tetragonal ordered Zr$_{2}$Ga$_{2.5}$Al$_{0.5}$ in P4/m
functional: DFT (r2SCAN)
absorptive part ε$_{2}$ of the interband dielectric function averaged from 800 to 2500 nm: 33